Calculations on BaIn2Sn in P21/m with HSE06 yield a computed VBM–CBM gap of 0.00 eV.

With r2SCAN+rVV10 shifted to the HSE06 gap, we obtain for tetragonal BiMgNa in P4/nmm a computed offset of the absorption onset above the band gap of 0.17 eV, a direct optical absorption onset E_onset at 10 μm⁻¹ of 1.92 eV, an α_dir(589 nm) of 14 per μm and an ideal solar cell efficiency for a 0.5 μm thick absorber with direct absorption only of 20.8 %.

Calculations on Mg4RhPd in P4/mmm with r2SCAN yield a bare Drude plasma energy of 5.68 eV, a smallest principal value of unscreened ħω_p of 5.45 eV, a lowest plasmon excitation energy of 10.52 eV, a quasi-static Q_LSPR (−ε1/ε2) at 633 nm of 1.2, a solar absorptivity of the opaque material of 33 % and a fraction of daylight transmitted by a 10-nm-thick film of 43 %.

Calculations on MnAs2Te4 in C2/m with r2SCAN+rVV10 shifted to the HSE06 gap yield an index of refraction along b at a wavelength of 589 nm of 5.48, a refractive index approximately perpendicular to (001) at a wavelength of 589 nm of 4.39 and an index of refraction at 7° to the a-axis for a wavelength of 589 nm of 5.60.

Calculations on Ir2VGa in P4/mmm with r2SCAN yield a mean V spin magnetic moment including the spin polarization it induces of 0.66 μB.

Calculations on triclinic C11H19NO4 in P1 with r2SCAN+rVV10 yield a second-order elastic constant C24 of 2.1 GPa, a second-order elastic constant C25 of 0.3 GPa, a second-order elastic constant C26 of 8.8 GPa, a second-order elastic constant C34 of -0.9 GPa, a second-order elastic constant C35 of -1.6 GPa and a second-order elastic constant C36 of 2.3 GPa.

Calculations on rhombohedral AlIn2Au4Ca in R-3m with r2SCAN yield a lightness (L*) of 88, a redness (a*) of 1, a CIE b* of -1 and a CIELAB chroma of 2.

Calculations on CaNi3P2 in C2/m with r2SCAN yield a ΔHf of -0.80 eV atom⁻¹.

With r2SCAN, we obtain for BaSn(PO4)2 in P-3 an ab-plane hole mass of 2.7 m_0 and a mh* along c of 1.6 m_0.

With r2SCAN, we obtain for NbAu2 in P6/mmm a main component Vzz of the EFG tensor at Nb of -3.93 ×10²¹ V/m², an EFG asymmetry (Nb) of 0.00, a magnitude of e²qQ/h at the Nb site of 30.4 MHz and a maximum niobium nuclear quadrupole resonance (NQR) frequency of 5.07 MHz.

Calculations on monoclinic Ga7ZnAg3 in C2/m with r2SCAN yield a silver 4d density of states at the Fermi energy per eV per silver atom of 0.062, a zinc 3d density of states at the Fermi energy per eV per zinc atom of 0.016, a gallium 4s density of states at the Fermi energy per eV per gallium atom of 0.089 and a gallium 4p density of states at the Fermi energy per eV per gallium atom of 0.32.

Calculations on perovskite CrCaO3 with r2SCAN+U yield a Pugh's ductility index (B/G) of 1.79, a vl of 8.74 km s⁻¹, a vt of 4.94 km s⁻¹, a mean sound speed of 5.50 km s⁻¹, a Debye temperature θD of 748 K and a glass limit of κ_lat of 2.2 W/(m·K).

With r2SCAN, we obtain for AuZn2Ga8 in C2/m a bandwidth of hyperbolic dispersion of 0.00 eV and a mean imaginary part of the interband dielectric function from 800 to 2500 nm of 73.

With HSE06, we obtain for hexagonal AuLiC2 in P-6m2 a computed smallest valence-to-conduction band separation at the same k-point of 2.51 eV, a computed band gap including spin-orbit coupling of 1.97 eV and a computed smallest same-k valence-to-conduction gap with SOC of 2.21 eV.

With r2SCAN, we obtain for Ti5Ir3 in P4/mmm a DOS(EF) of 0.56 per eV per atom.

With r2SCAN, we obtain for Sr2Ag4Al3 in Fmmm an average net Bader charge per Sr atom of 1.31 e, an average net Bader charge per Ag atom of -0.77 e and an average net Bader charge per Al atom of 0.15 e.

With r2SCAN, we obtain for rhombohedral GaZn2NiSc4 in R-3m a computed VBM–CBM gap of 0.00 eV.

With r2SCAN+U+rVV10, we obtain for triclinic VS2F5 in P1 an electron occupation of the 3d subshell per vanadium atom of 2.8, a mean energy of the filled vanadium 3d states measured from the Fermi level of -5.44 eV, an electron occupation of the 3p subshell per sulfur atom of 3.5, a mean energy of the filled sulfur 3p states measured from the Fermi level of -4.32 eV, an electron occupation of the 2p subshell per fluorine atom of 5.5 and a mean energy of the filled fluorine 2p states measured from the Fermi level of -5.86 eV.

Calculations on tetragonal PtRh2Ru in P4/mmm with r2SCAN yield a resistivity × MFP, worst axis of 7.10 ×10⁻¹⁶ Ω m².

Calculations on Mg4B6O13 in I-43m with r2SCAN yield a hydrostatic pressure coefficient of the energy gap of 28.6 meV/GPa, a computed band-gap deformation potential dE_g/d ln V of -5.24 eV, a computed hydrostatic deformation potential of the lowest direct gap (dE/d ln V) of -4.65 eV and an incompressibility K of 183 GPa.

Calculations on CaPt5Sn2 in Immm with r2SCAN yield an electron occupation of the 5d subshell per platinum atom of 9.1, a mean energy of the filled platinum 5d states measured from the Fermi level of -3.36 eV, an electron occupation of the 5s subshell per tin atom of 1.5, a mean energy of the filled tin 5s states measured from the Fermi level of -8.28 eV, an electron occupation of the 5p subshell per tin atom of 2.8 and a mean energy of the filled tin 5p states measured from the Fermi level of -4.27 eV.

With r2SCAN, we obtain for orthorhombic Zn3PdLa2 in Pmm2 a real relative permittivity (n² − k²) at 633 nm of -9.4 and an imaginary part of the relative permittivity at 633 nm of 11.

Calculations on tetragonal Zn3Pd2Rh in P4/mmm with r2SCAN yield a rhodium 4d density of states at the Fermi energy per eV per rhodium atom of 0.23, a palladium 4d density of states at the Fermi energy per eV per palladium atom of 0.15 and a zinc 3d density of states at the Fermi energy per eV per zinc atom of 0.007.

With r2SCAN+rVV10, we obtain for Ba2TiTe4 in P21/m a valence-band separation Ev1 − Ev2 of 0.00 eV.

Calculations on trigonal YbSr2S3 in P-3m1 with r2SCAN+rVV10 yield a ΔHf of -2.47 eV atom⁻¹.

Calculations on rhombohedral RbK2C2O6 in R-3m with r2SCAN yield an atomic volume of 17.3 Å3/atom.

With r2SCAN, we obtain for orthorhombic NdOF in Pnma a mh* along b of 1.3 m_0, a mh* along c of 1.3 m_0 and a hole effective mass along the a axis of 3.8 m_0.

Calculations on monoclinic Pd4Zr3P4 in Pm with r2SCAN yield a zirconium 4d density of states at the Fermi energy per eV per zirconium atom of 0.20, a palladium 4d density of states at the Fermi energy per eV per palladium atom of 0.072 and a phosphorus 3p density of states at the Fermi energy per eV per phosphorus atom of 0.066.

Calculations on HfFeGe2 in Pbam with r2SCAN yield a DOS(EF) of 0.42 per eV per atom.

With r2SCAN+rVV10, we obtain for trigonal SnScTlCl6 in P312 a conduction-band effective mass of 7.30 m_0.

With r2SCAN, we obtain for triclinic LiH2C5O4 in P-1 a conduction-band effective mass at 13° from [1−10] of 4.7 m_0, a conduction-band effective mass at 20° from [11−1] of 7.2 m_0 and a conduction-band effective mass at 17° from [111] of 36 m_0.

With r2SCAN+rVV10, we obtain for triclinic Pd2Ba8As in P-1 a ΔHf of -0.49 eV atom⁻¹.